{"formula": "W_Pd substitutional defect in amorphous Pd₈₀Si₂₀", "case": "mean over sites", "xc": "PBEsol on r2SCAN geometries", "remark": "not checked against measurements; a learned potential made the glass; sites were chosen for an easy hop of the host's atom", "ΔE‡ for the hop into a neighboring Pd vacancy [eV]": 0.50}
{"formula": "Mo_Pd substitutional defect in amorphous Pd₈₀Si₂₀", "case": "mean over sites", "xc": "r2SCAN", "remark": "not checked against measurements; a learned potential made the glass; the electronic state varies in some hops; only 2 sites gave a value; sites were chosen for an easy hop of the host's atom", "ΔE‡ for the hop into a neighboring Pd vacancy [eV]": 0.28}
{"formula": "Pt_Pd substitutional defect in amorphous Pd₇₈Cu₆Si₁₆", "case": "mean over sites", "xc": "PBEsol on r2SCAN geometries", "remark": "not checked against measurements; a learned potential made the glass; some hops end in hardly any well; sites were chosen for an easy hop of the host's atom", "ΔE‡ for the hop into a neighboring Pd vacancy [eV]": 0.48}